DFT results

| crystal | symmetry | theory | calculated VBM–CBM gap [eV] |
|---|---|---|---|
| rhombohedral Al1 O3 Rh1 | R3m | HSE06 | 3.83 |
| Pt2SeS | P-4m2 | HSE06 with spin-orbit coupling | 1.38 |